{"formula": "alpha-GaN", "case": "In(Ga)-Mn(Ga) complex, charge +1, spin 3/2, about C1 symmetry, nucleus: Mn with 4 N at 1.86 to 1.93 Å, part of the defect and with the most spin", "xc": "PBEsol on HSE06 geometries", "remark": "not checked against measurements", "quadrupole coupling eQVzz/h of ⁵⁵Mn [MHz]": -38.5}